{"compound": "orthorhombic W3IrB3", "space_group": "Cmcm", "method": "r2SCAN", "states at the Fermi level per eV per atom of its element (W 5d)": 0.74, "states at the Fermi level per eV per atom of its element (Ir 5d)": 0.63, "states at the Fermi level per eV per atom of its element (B 2p)": 0.095}
{"compound": "monoclinic Sc2Pt2Ga3Si", "space_group": "Cm", "method": "r2SCAN", "field gradient Vzz (Si) [×10²¹ V/m²]": 1.63, "field gradient's asymmetry (Si)": 0.53}
{"compound": "rhombohedral Mn3Co2", "space_group": "R-3m", "method": "r²SCAN + SOC", "orbital moments (spins along c, Co) [μB]": 0.046, "orbital moments (spins along [210], Co) [μB]": 0.047}
{"compound": "orthorhombic Ca2Pd4Ge3", "space_group": "Cmce", "method": "r2SCAN", "interband ε2 (3 eV)": 7.8, "interband ε2 (5 eV)": 6.7}
{"compound": "monoclinic Rb2MoO2S2", "space_group": "C2/c", "method": "r²SCAN+rVV10", "elastic constant (C44) [GPa]": 10.9, "elastic constant (C55) [GPa]": 4.6, "elastic constant (C66) [GPa]": 8.1, "elastic constant (C15) [GPa]": 4.5, "elastic constant (C25) [GPa]": 1.0, "elastic constant (C35) [GPa]": 2.0}
{"compound": "monoclinic Sc4Ag3Ga2", "space_group": "C2/m", "method": "r2SCAN", "volume [Å³ per atom]": 19.2}
{"compound": "monoclinic Y4SbPS2", "space_group": "P2/m", "method": "r2SCAN", "elastic constant (C44) [GPa]": 68.6, "elastic constant (C55) [GPa]": 67.6, "elastic constant (C66) [GPa]": 56.9, "elastic constant (C15) [GPa]": -21.4, "elastic constant (C25) [GPa]": 20.1, "elastic constant (C35) [GPa]": 2.9}
{"compound": "tetragonal SrLaFeO4", "space_group": "I4mm", "method": "r²SCAN+U", "gap slope with pressure [meV/GPa]": -9.8, "calculated gap slope with log volume [eV]": 1.47, "calculated least direct gap slope with log volume [eV]": 1.40, "log moment slope with log volume": 0.12, "hydrostatic bulk modulus [GPa]": 151}